Q: What does transition-state theory on rev-vdW-DF2//r²SCAN+rVV10 give for the reaction SiH4(g) + Cl* → H* + SiH3Cl(g) (exchange with a surface group; the two bonds swap partners) at a surface Si atom that is rebonded to a step on chlorine-passivated silicon (001) 2×1 surface having SB steps with rebonded edge atoms (slab model with a 4.73 nm² lateral cell) (remark: not checked against measurements)?
A: The log10(rate/s⁻¹) per free site from the gas at 1 Torr, 400 °C is -7.2, the log10(rate/s⁻¹) per free site from the gas at 1 Torr, 600 °C is -4.7, the log10(rate/s⁻¹) per free site from the gas at 1 Torr, 800 °C is -3.2, the log10(rate/s⁻¹) per free site from the gas at 1 Torr, 1000 °C is -2.1 and the log k (base 10, s⁻¹) referenced to the adsorbed state, T = 400 °C is 0.6.